compound & system & method & remark & lower bound on the uptake rate on Ru(0001) relative to that on SiOCH at 250 °C, as log10 & lower bound on the uptake rate on Ru(0001) relative to that on SiOCH at 350 °C, as log10 & upper limit of log10 of the uptake rate on Ru(0001) over that on SiOCH at 250 °C & upper limit of log10 of the uptake rate on Ru(0001) over that on SiOCH at 350 °C \\
\hline
bare Ru(0001) versus methylated amorphous SiO$_{2}$ (SiOCH model) with 2.8 Si-CH$_{3}$ per nm² and 1.4 OH per nm² & initial uptake of tricarbonyl(trimethylenemethane)ruthenium after the inhibitor 3-hexyne (100 Pa; a layer with a one-molecule gap in each cell wherever it stays), precursor gas at 10 Pa & transition-state theory on optB88-vdW//r2SCAN+rVV10 (no better than guessing on published processes) & r2SCAN+rVV10 missed its lab check on sticking probabilities; first steps on ideal surfaces, not a film's selectivity; one patch of a glass that a learned potential made; the limits are for a further step that takes 1 s or no time; the slab may have a lower form; this approach missed its lab check on selectivity; uptake on Ru(0001) is rough; uptake on SiOCH may be too low & -5.7 & -4.9 & -4.1 & -1.4 \\